Formula  Space group  Theory  Remark  Energy relative to the composition-weighted average of SiO2 and SnO2 in their Fd-3m forms [meV atom⁻¹]
SnSi3O8  P-4m2  revPBE0  doubtful: it includes the strain energy of another functional's geometry  32.94